Calculated properties

Q: What does hybrid DFT (HSE06) give for platinum at the carbon position in 4H-SiC (space group P6_3mc) (Wyckoff 2a site, 4-fold coordinated by Si, mean neighbour distance 1.89 Å) (remark: a charge may not be stable)?
A: The lowest stable charge is -1 e.